amorphous InGaO_x (In/Ga = 1/1), O atom (of a hydroxyl; neighbours Ga at 1.90 Å (which has 4 O), In at 2.28 Å (6 O), In at 2.56 Å (7 O); H at 0.979 Å; 0.98 Å from the defect) at interstitial H (charge +1; as a hydroxyl; nearest metals Ga at 2.4 Å, In at 2.7 Å, Ga at 3.0 Å, Ga at 3.0 Å and In at 3.1 Å), 1 eV broadening, energy scale calibrated to ZnO's measured peak
functional: r²SCAN with half a core hole
remark: such values missed their lab check; a learned potential made the glass
oxygen K-edge XAS onset (0.25 Mb cross-section threshold): 533.84 eV
E_centroid (O K-edge XAS, 528–548 eV): 540.15 eV
position of the 1st of 3 absorption peaks at the O K edge: 535.4 eV
position of the 2nd of 3 oxygen K-edge absorption peaks: 538.5 eV
energy of the 3rd of 3 absorption maxima at the oxygen K edge: 541.8 eV